DFT results

1. RuNb3 (Fm-3m), at p = 15 GPa: HISS lowest optical phonon at the zone centre (negative if imaginary) 228.8 cm⁻¹
2. Al2AgCuCo4 (Cmmm), ε_biax = +4.5% in the (001) plane, all other strains zero: EAM (force field) lowest optical phonon at the zone centre (negative if imaginary) 53.94 cm⁻¹
3. In2Ga2P2SbAs (P2): r2SCAN meta-GGA (remark: doubtful: the gap is so narrow that the bands may be inverted) mean electron effective mass 0.04 m_e
4. PtB2O4 (C2/c): HSE06 hybrid DFT (remark: doubtful: it includes the strain energy of another functional's geometry) formation energy -1.65 eV/atom
5. Zn4SSeTe2 (R3m): DFT (PBEsol) mean electron effective mass 0.10 m_e
6. strontium peroxide (Pna2_1): HSE06 hybrid DFT calculated band gap 5.65 eV
7. MgSbSeSI (C2/m): DFT (PBEsol) transverse speed of sound in a polycrystal 2.185 km/s, elastic Debye temperature 245.4 K
8. PdLi2F3Cl (Amm2): PET-MAD-S 1.6 (machine-learned potential) lowest optical phonon at the zone centre (negative if imaginary) -96.46 cm⁻¹
9. Al2Zn2Sr (P4/mmm): WC lowest optical phonon at the zone centre (negative if imaginary) 136.0 cm⁻¹
10. RhTi (Cmcm), in the unit cell of VRh: r2SCAN meta-GGA mean distance to the nearest neighbour 2.574 Å, mean distance from the Ti site to its first shell of neighbours 2.656 Å
11. rubidium aluminum molybdate (P-3m1): r2SCAN meta-GGA calculated smallest direct gap 4.365 eV
12. SnNi (P6_3/mmc), in the unit cell of IrSn: HSE06 hybrid DFT calculated band gap 0.00 eV